Ge–Ge bond oxidation in Ge(OH)F2-GeH3 (a germanium cluster model) by H2O2 in aqueous solution (1 M etchant, +3 explicit H2O, multi-step oxidation) was studied in ωB97M-V/SMD//B3LYP-D4 (remark: this method missed its lab check; B3LYP-D4 and ωB97M-V disagree, so the saddle may be misplaced; a lower path may exist; ωB97M-V's barriers for Ge and SiGe are far above those from measured etch rates), where its ΔG‡ at 25 °C (maximum rise in G from the reactants or any prior minimum) equals 111.1 kJ mol⁻¹, its log10 of the per-bond transition state theory rate in s⁻¹ at 25 °C in 1 M etchant equals -6.7 and its log10 of the dilute-limit bimolecular TST rate constant per bond in M⁻¹ s⁻¹ at 25 °C equals -6.7. Within DLPNO-CCSD(T)/CBS//B3LYP-D4 plus ωB97M-V/SMD solvation, the wet-etch step in which OH⁻(aq) cleaves the Si-Si bond of SiH3-SiH3 (cluster model of Si) (no extra explicit waters, [etchant] = 1 mol/L, by an associative mechanism) (remark: this method missed its lab check; the vibrations don't confirm a saddle; with so few waters the barrier may be far off) is found to have a ΔG‡ at 25 °C (maximum rise in G from the reactants or any prior minimum) of 31.5 kJ mol⁻¹ and a log10 of the per-bond transition state theory rate in s⁻¹ at 25 °C in 1 M etchant of 7.3. Within DLPNO-CCSD(T)/CBS//B3LYP-D4 plus ωB97M-V/SMD solvation, the wet-etch step in which aqueous HF2⁻ breaks the Si-O bond of the SiO2 cluster model Si(OH)2F-OSiH3 (associative attack at 1 molar etchant, with 2 more water molecules included explicitly) (remark: this method missed its lab check; rough, as its top isn't a saddle) is found to have a ΔG‡ at 25 °C (maximum rise in G from the reactants or any prior minimum) of 32.6 kJ mol⁻¹ and a log10 of the per-bond transition state theory rate in s⁻¹ at 25 °C in 1 M etchant of 7.1. HF2⁻-mediated Ge–O cleavage of Ge(OH)3-OSiH3, a cluster model of oxidized SiGe, in aqueous solution (1 explicit waters beyond the reactants, c(etchant) = 1 mol/L, associative) was studied in LC-ωPBE-D3(BJ)/SMD//B3LYP-D4 (remark: this method missed its lab check; with so few waters the barrier may be far off), where its ΔG‡ at 25 °C (maximum rise in G from the reactants or any prior minimum) equals 31.9 kJ mol⁻¹ and its log10 of the per-bond transition state theory rate in s⁻¹ at 25 °C in 1 M etchant equals 7.2. the H3PO4-promoted hydrolytic cleavage of the Si(NH2)2-NH bond (Si–N) in cyclic Si(NH2)2NH(SiH2NH)3 (a cluster model for silicon nitride) in water (explicit solvation by 3 further H2O, 1 mol dm⁻³ etchant, associative mechanism as an alternative to the lowest route found) was studied in ωB97M-V/C-PCM//B3LYP-D4 (remark: this method missed its lab check; ωB97M-V's Si-N barriers are far below those from measured etch rates), where its ΔG‡ at 25 °C (maximum rise in G from the reactants or any prior minimum) equals 75.3 kJ mol⁻¹. the Si-Si bond rupture of SiH(OH)-Si under attack by HF (with H3O⁺) in aqueous solution, on an edge of a ten-atom cage of silicon with H caps, as on a (100) face (cluster model) (3 further explicit waters, etchant at 1 mol/L, its parts already together, a second alternative to the lowest path found, direct path with no adduct) was studied in ωB97M-V/SMD//B3LYP-D4 (remark: this method missed its lab check), where its ΔG‡ at 25 °C (maximum rise in G from the reactants or any prior minimum) equals 100.1 kJ mol⁻¹. Within ωB97M-V/C-PCM//B3LYP-D4, Hf–O bond cleavage in Hf(OH)3-OHf(OH)3 (a cluster model of HfO2) by HF in aqueous solution (4 additional explicit water molecules, 1 M etchant, alternative to the lowest pathway found, incoming group binds to the metal first) (remark: this method missed its lab check; the metal has fewer neighbors than in many solids, so may react far more easily than its film; the metal may hold too few waters; ωB97M-V's barriers on metals are below measured ones; forms with a further bridge, which can be much lower, were left out) is found to have a ΔG‡ at 25 °C (maximum rise in G from the reactants or any prior minimum) of 55.3 kJ mol⁻¹. Ga-O bond breaking by acid hydrolysis (H3O⁺, aqueous) in the Ga(OH)2(H2O)-OGa(OH)2(H2O) cluster model of Ga2O3 (hydrolytic pathway, 1 M etchant, 3 added explicit waters) was studied in ωB97M-V/C-PCM//B3LYP-D4 (remark: this method missed its lab check; the metal has fewer neighbors than in many solids, so may react far more easily than its film; the metal may hold too few waters; ωB97M-V's barriers on metals are below measured ones; forms with a further bridge, which can be much lower, were left out), where its ΔG‡ at 25 °C (maximum rise in G from the reactants or any prior minimum) equals 52.6 kJ mol⁻¹ and its log10 of the per-bond transition state theory rate in s⁻¹ at 25 °C in 1 M etchant equals 3.6. Ga–As bond cleavage in Ga(OH)2(H2O)-AsH2 (a cluster model of GaAs) by HF in aqueous solution (plus 2 explicit H2O, etchant conc. 1 M, route beginning with attachment of the incoming group to the metal) was studied in r2SCAN-D4/SMD//B3LYP-D4 (remark: this method missed its lab check; the metal has fewer neighbors than in many solids, so may react far more easily than its film; the metal may hold too few waters; ωB97M-V's barriers on metals are below measured ones), where its ΔG‡ at 25 °C (maximum rise in G from the reactants or any prior minimum) equals 65.5 kJ mol⁻¹ and its log10 of the per-bond transition state theory rate in s⁻¹ at 25 °C in 1 M etchant equals 1.3. Within ωB97M-V/SMD//B3LYP-D4, the cleavage of the Si–H bond in the silicon cluster model SiH(SiH3)2–H by HF in aqueous solution (associative attack at 1 molar etchant, with 6 more water molecules included explicitly) (remark: this method missed its lab check) is found to have a ΔG‡ at 25 °C (maximum rise in G from the reactants or any prior minimum) of 83.9 kJ mol⁻¹, a log10 of the per-bond transition state theory rate in s⁻¹ at 25 °C in 1 M etchant of -1.9 and a log10 of the dilute-limit bimolecular TST rate constant per bond in M⁻¹ s⁻¹ at 25 °C of -1.9. Within r2SCAN-D4/SMD//B3LYP-D4, aq. H2O2 oxidation of GeH2(OH)-SnH3 (Ge-Sn bond, GeSn cluster model) (3 additional explicit water molecules, 1 M etchant, single-step oxidation, alternative to the lowest pathway found) (remark: this method missed its lab check) is found to have a ΔG‡ at 25 °C (maximum rise in G from the reactants or any prior minimum) of 107.4 kJ mol⁻¹. Within r2SCAN-D4/SMD//B3LYP-D4, Si-H bond scission in Si(SiH3)F2-H by HF2⁻ and NH4⁺ in aqueous solution (model of silicon) (3 extra explicit H2O, [preassociated etchant] = 1 M, associative mechanism) (remark: this method missed its lab check) is found to have a ΔG‡ at 25 °C (maximum rise in G from the reactants or any prior minimum) of 30.8 kJ mol⁻¹ and a log10 of the Eyring rate constant per bond (s⁻¹) at 25 °C and 1 M preassociated etchant of 7.4. Within LC-ωPBE-D3(BJ)/SMD//B3LYP-D4, aqueous Ge-Ge bond oxidation with H2O2 as the oxidant in the Ge(SiH3)2(OH)-GeH3 cluster used to model SiGe (3 addl. explicit H2O, 1 M etchant, alt. path (not lowest found), stepwise oxidation) (remark: this method missed its lab check; ωB97M-V's barriers for Ge and SiGe are far above those from measured etch rates) is found to have a ΔG‡ at 25 °C (maximum rise in G from the reactants or any prior minimum) of 177.1 kJ mol⁻¹. the cleavage of the Ge–Ge bond in GeH2(GeH3)-GeH3 (Ge cluster model) by F⁻ in aqueous solution (1 M etchant, 6 more waters treated explicitly, direct channel with no intermediate adduct, distinct from the lowest-lying path found) was studied in PBE0-D3(BJ)/SMD//B3LYP-D4 (remark: this method missed its lab check; rough, as a constrained structure stands in for a saddle; ωB97M-V's barriers for Ge and SiGe are far above those from measured etch rates), where its ΔG‡ at 25 °C (maximum rise in G from the reactants or any prior minimum) equals 156.0 kJ mol⁻¹. Within LC-ωPBE-D3(BJ)/SMD//B3LYP-D4, the aqueous cleavage of the Si-H bond of SiH2(NH2)-H (a cluster model of hydrogen-rich nitride or polysilazane) by F⁻ (associative attack at 1 molar etchant, with 3 more water molecules included explicitly) (remark: this method missed its lab check) is found to have a ΔG‡ at 25 °C (maximum rise in G from the reactants or any prior minimum) of 70.8 kJ mol⁻¹ and a log10 of the per-bond transition state theory rate in s⁻¹ at 25 °C in 1 M etchant of 0.4. Within PBE0-D3(BJ)/SMD//B3LYP-D4, wet-chemical Si-H bond oxidation by aqueous H2O2 in a Si(SiH3)3-H cluster representing silicon (3 addl. explicit H2O, 1 M etchant, alt. path (not lowest found), stepwise oxidation) (remark: this method missed its lab check) is found to have a ΔG‡ at 25 °C (maximum rise in G from the reactants or any prior minimum) of 140.0 kJ mol⁻¹. the aqueous cleavage of the Hf-O bond of HfF3-OHf(OH)3 (a cluster model of HfO2) by HF (3 further explicit waters, etchant at 1 mol/L, an alternative to the lowest path found, a path on which the metal first binds the new group) was studied in ωB97M-V/C-PCM//B3LYP-D4 (remark: this method missed its lab check; the metal has fewer neighbors than in many solids, so may react far more easily than its film; the metal may hold too few waters; ωB97M-V's barriers on metals are below measured ones; forms with a further bridge, which can be much lower, were left out), where its ΔG‡ at 25 °C (maximum rise in G from the reactants or any prior minimum) equals 73.0 kJ mol⁻¹. the aqueous oxidation of the Si-H bond of Si(OH)-H on an edge of a ten-atom cage cut from silicon and capped with H, as on a (100) face (a cluster model of silicon) by H2O2 with F⁻ (multi-step oxidation pathway, 3 extra explicit waters, 1 mol L⁻¹ pre-associated etchant) was studied in PBE0-D3(BJ)/SMD//B3LYP-D4 (remark: this method missed its lab check), where its ΔG‡ at 25 °C (maximum rise in G from the reactants or any prior minimum) equals 77.0 kJ mol⁻¹ and its log10 of the Eyring rate constant per bond (s⁻¹) at 25 °C and 1 M preassociated etchant equals -0.7. the aqueous cleavage of the Si-Si bond of SiH-Si under the dimer of a nine-atom cage cut from Si(100) and capped with H (a cluster model of silicon) by HF2⁻ (3 further explicit waters, etchant at 1 mol/L, an alternative to the lowest path found, associative path) was studied in r2SCAN-D4/SMD//B3LYP-D4 (remark: this method missed its lab check; rough, as a constrained structure stands in for a saddle), where its ΔG‡ at 25 °C (maximum rise in G from the reactants or any prior minimum) equals 96.7 kJ mol⁻¹. Within ωB97M-V/C-PCM//B3LYP-D4, the aqueous cleavage of the Si-Si bond of SiH(NH2)2-SiH3 (a cluster model of silicon-rich nitride) by F⁻ (associative attack at 1 molar etchant, with 3 more water molecules included explicitly) (remark: this method missed its lab check) is found to have a ΔG‡ at 25 °C (maximum rise in G from the reactants or any prior minimum) of 51.5 kJ mol⁻¹ and a log10 of the per-bond transition state theory rate in s⁻¹ at 25 °C in 1 M etchant of 3.8. aqueous Si-C hydrolysis of low-k OSG (cluster model Si(OH)3-CH3) (1 further explicit water, in pure water, an alternative to the lowest path found, dissociative path) was studied in LC-ωPBE-D3(BJ)/SMD//B3LYP-D4 (remark: this method missed its lab check; rough, as a constrained structure stands in for a saddle), where its ΔG‡ at 25 °C (maximum rise in G from the reactants or any prior minimum) equals 222.8 kJ mol⁻¹. Si–N bond scission by H3PO4 in water for the SiH3–NHSiH3 cluster model of H-rich SiN_x or polysilazane (associative attack at 1 molar etchant, with 3 more water molecules included explicitly) was studied in LC-ωPBE-D3(BJ)/SMD//B3LYP-D4 (remark: this method missed its lab check; rough, as its top isn't a saddle; ωB97M-V's Si-N barriers are far below those from measured etch rates), where its ΔG‡ at 25 °C (maximum rise in G from the reactants or any prior minimum) equals 53.6 kJ mol⁻¹ and its log10 of the per-bond transition state theory rate in s⁻¹ at 25 °C in 1 M etchant equals 3.4. the aqueous cleavage of the Si-O bond of Si(OH)3-OSiH3 (a cluster model of SiO2) by acid hydrolysis with H3O⁺ (6 further explicit waters, etchant at 1 mol/L, an alternative to the lowest path found, associative path) was studied in r2SCAN-D4/SMD//B3LYP-D4 (remark: this method missed its lab check; probably too high, as the hydronium must stay beside the bond), where its ΔG‡ at 25 °C (maximum rise in G from the reactants or any prior minimum) equals 68.8 kJ mol⁻¹. aqueous H2O2 oxidation, with HCl participating, of the Ge–Si bond in a cluster mimicking SiGe (GeH3-SiH3) (+3 explicit H2O, [preassociated etchant] = 1 M, one-step oxidation) was studied in ωB97M-V/C-PCM//B3LYP-D4 (remark: this method missed its lab check; ωB97M-V's barriers for Ge and SiGe are far above those from measured etch rates), where its ΔG‡ at 25 °C (maximum rise in G from the reactants or any prior minimum) equals 143.3 kJ mol⁻¹ and its log10 of the Eyring rate constant per bond (s⁻¹) at 25 °C and 1 M preassociated etchant equals -12.3.